Q: What does HSE06 ΔSCF give for a Si atom (bonded to 1 Cl at 2.06 Å and 3 Si at 2.32 to 2.41 Å; bonded to the added Cl; 0.8 Å into the Si from the interface) at a Si dangling bond (backed by three Si, a model of the Pb1 centre) with added Cl (charge 0; at the interface) in a stack of SiO₂ on (001) silicon (remark: atoms' shifts narrowly missed their lab check; one small model of the interface; the frozen core made Si's shifts 12% too large in test molecules)?
A: The Si 2p binding energy shift with respect to the same atom without the defect is 0.70 eV.

Q: What does PBEsol ΔSCF on HSE06 geometries give for a Si atom (bonded to 1 H at 1.43 Å, 1 O at 1.67 Å and 2 N at 1.71 to 1.75 Å; 3.4 Å into the amorphous Si2N2O from the interface) in a stack of Si₂N₂O on (001) silicon (remark: atoms' shifts narrowly missed their lab check; one small model of the interface; the frozen core made Si's shifts 12% too large in test molecules; includes this model's interface dipole)?
A: The Si 2p core-level shift with respect to the mean binding energy in the silicon interior is 2.21 eV, the Si 2p XPS shift (initial-state part, referenced to the average peak position inside the Si) is 0.65 eV and the screening contribution to the Si 2p binding energy shift relative to the average in the interior of the Si layer is 1.56 eV.

Q: What does r2SCAN ΔSCF on HSE06 geometries give for a Si atom (bonded to 1 H at 1.48 Å, 1 N at 1.77 Å and 2 C at 1.89 to 1.90 Å; 0.7 Å into the 4H-SiC from the interface) in a stack of nitrided SiO₂ on the (11-20) face of 4H-SiC (remark: atoms' shifts narrowly missed their lab check; one small model of the interface; the frozen core made Si's shifts 12% too large in test molecules)?
A: The core-level shift (CLS) of Si 2p from its mean binding energy at interior sites of the 4H-SiC is 0.45 eV.

Q: What does HSE06 ΔSCF on r2SCAN geometries give for the P_C defect in 4H-SiC (4H polytype, charge +1, on the C site with 4 Si at 1.89 Å, atom: Si with 3 C at 1.85 Å and 1 P at 2.15 Å, 2.1 Å from the defect) (remark: such values missed their lab check; the frozen core may make Si's shifts 10 to 20% too large)?
A: The Si 2p BE shift referenced to the same crystallographic site in the pristine host is 0.44 eV and the Si 2p core-level binding energy shift relative to the average over Si sites in the perfect crystal is 0.42 eV.

Q: What does PBEsol ΔSCF on HSE06 geometries give for a Si atom (bonded to 1 O at 1.61 Å and 3 N at 1.67 to 1.77 Å; bonded to the added O; 1.7 Å into the amorphous Si3N4 from the interface) at an N dangling bond (backed by two Si) with O in place of the N (charge 0; 0.6 Å into the amorphous Si3N4 from the interface) in a stack of Si₃N₄ on (001) silicon (remark: atoms' shifts narrowly missed their lab check; one small model of the interface; the frozen core made Si's shifts 12% too large in test molecules; includes this model's interface dipole)?
A: The ΔEB(Si 2p) referenced to the mean EB inside the Si without the defect is 2.64 eV, the Si 2p ΔBE (initial-state part, ref. mean BE inside the Si without the defect) is 1.30 eV and the final-state component of the Si 2p CLS (vs. defect-free Si interior average) is 1.34 eV.

Task: estimate the r2SCAN ΔSCF on HSE06 geometries result for a Si atom (bonded to 2 O at 1.62 to 1.65 Å, 1 Si at 2.37 Å and 1 Ge at 2.43 Å; 1.0 Å into the Si0.75Ge0.25 from the interface) in a stack of SiO₂ on strain-free, (001)-oriented Si₀.₇₅Ge₀.₂₅ (remark: atoms' shifts narrowly missed their lab check; one small model of the interface; the alloy is an ordered stand-in; the frozen core made Si's shifts 12% too large in test molecules).
Answer: Si 2p BE shift (reference: mean peak position inside the Si₀.₇₅Ge₀.₂₅) 2.05 eV

Task: estimate the PBEsol ΔSCF on HSE06 geometries result for a Si atom (bonded to 4 O at 1.61 to 1.65 Å; 6.7 Å into the amorphous SiO2 from the interface) in a stack of interface model of monoclinic ZrO₂(001) on a-SiO₂ (remark: atoms' shifts narrowly missed their lab check; one small model of the interface; the frozen core made Si's shifts 12% too large in test molecules).
Answer: core-level shift (CLS) of Si 2p from its mean binding energy at interior sites of the amorphous SiO₂ 0.08 eV, Si 2p BE shift due to initial-state effects, relative to the average BE inside the a-SiO₂ layer 0.07 eV and final-state screening component of the Si 2p XPS shift from the mean line in the bulk-like region of the amorphous SiO₂ 0.01 eV

Q: What does HSE06 ΔSCF give for a Si atom (bonded to 1 O at 1.69 Å and 2 Ge at 2.46 to 2.47 Å; 0.0 Å from the defect's centre; at the Si0.75Ge0.25/SiO2 interface at the channel's lower face) at a Si dangling bond (backed by two Ge and one O) (charge -1; at the Si0.75Ge0.25/SiO2 interface at the channel's lower face) in a stack of HfO2/SiO2 on Si0.75Ge0.25(001) strained to Si (remark: atoms' shifts narrowly missed their lab check; one small model of the interface; the alloy is an ordered stand-in; the frozen core made Si's shifts 12% too large in test molecules)?
A: The Si 2p binding energy shift with respect to the same atom without the defect is -1.48 eV.